Bi2S3(100) (Pnma)/Bi2In4S9(001) (P2_1/m) heterointerface
functional: r²SCAN+rVV10 with HSE06 band edges
valence-band edge of Bi2S3 above that of Bi2In4S9: -0.0230 eV
conduction-band edge of Bi2S3 above that of Bi2In4S9: -0.702 eV